DFT results

the reaction SiH2Cl* → SiH2* + Cl* on Ni/Si-terminated NiSi(111) / harmonic transition-state theory on r2SCAN+rVV10//rev-vdW-DF2 (remark: the same calculation in rev-vdW-DF2 missed its lab check on barriers) / log10 k_fwd (s⁻¹) at 200 °C 8.8 / log10 k_fwd (s⁻¹) at 300 °C 9.4 / log10 k_fwd (s⁻¹) at 400 °C 9.9 / log10 of the reverse rate constant in s⁻¹ at 300 °C, per site at unit coverages 4.3
the gas-phase dissociation Zr(vinyl)4 → Zr(vinyl)3 + C2H3 / PBE0-D3(BJ)//ωB97X-D3(BJ) (remark: not checked against measurements) / ΔE_diss(0 K) 3.10 eV